Simulation summary

KYO2 (R-3m) by r2SCAN+rVV10 → calculated E_g (direct) 4.74 eV
ReGaSi (P3212) by r2SCAN → bulk modulus K 230 GPa